{"compound": "Sr3Ag8", "space_group": "Immm", "method": "r2SCAN", "reflectance at 450 nm [%]": 66, "reflectance at 550 nm [%]": 67, "reflectance at 633 nm [%]": 67, "reflectance at 650 nm [%]": 68}
{"compound": "hexagonal Sc2Mn3Si", "space_group": "P63/mmc, #194", "method": "r2SCAN", "product of resistivity and electron mean free path along the least favourable axis [×10⁻¹⁶ Ω m²]": 35.0, "transport spin polarization [%]": 34}
{"compound": "rhombohedral Rb4YNp3S8", "space_group": "R-3m, #166", "method": "r²SCAN+rVV10", "magnetisation μ0M [T]": 0.31}
{"compound": "monoclinic SrGeN2", "space_group": "C2/c, #15", "method": "r2SCAN", "me* [m0]": 0.52}
{"compound": "monoclinic K2BaThO4", "space_group": "P2/m, #10", "method": "r²SCAN+SOC", "Eg (r2SCAN+SOC) [eV]": 3.45}
{"compound": "orthorhombic BaNiPtAl5", "space_group": "Imm2, #44", "method": "r2SCAN", "volume [Å³/atom]": 19}
{"compound": "hexagonal LaSF (lanthanum fluorosulfide)", "space_group": "P-6m2, #187", "method": "r2SCAN", "S quadrupolar coupling magnitude [MHz]": 1.68, "highest zero-field quadrupole resonance frequency of the S nuclei [MHz]": 0.842, "F-site Vzz [×10²¹ V/m²]": -4.71, "quadrupole asymmetry parameter for fluorine": 0.00}
{"compound": "monoclinic HfZrNiSi2", "space_group": "C2/m, #12", "method": "r2SCAN", "NN Ni–Si separation [Å]": 2.26, "NN Hf–Si separation [Å]": 2.69, "NN Zr–Si separation [Å]": 2.77}
{"compound": "monoclinic Sr4Pt2Bi5", "space_group": "P2/m, #10", "method": "r²SCAN+rVV10", "lightness (L*)": 74, "a* coordinate in CIELAB color space": 1, "CIE b*": -2, "CIELAB chroma C*": 2}
{"compound": "cubic Ti4Ir7Si6", "space_group": "Im-3m, #229", "method": "r2SCAN", "formation energy from the elements [eV per atom]": -0.9}
{"compound": "hexagonal ScNbSnC", "space_group": "P-6m2, #187", "method": "r2SCAN", "density of states at the Fermi energy including spin-orbit interaction [per eV per atom]": 0.46}
{"compound": "orthorhombic Sc3Mg4Au4", "space_group": "Immm, #71", "method": "r2SCAN", "product of resistivity and electron mean free path along the least favourable axis [×10⁻¹⁶ Ω m²]": 25.8}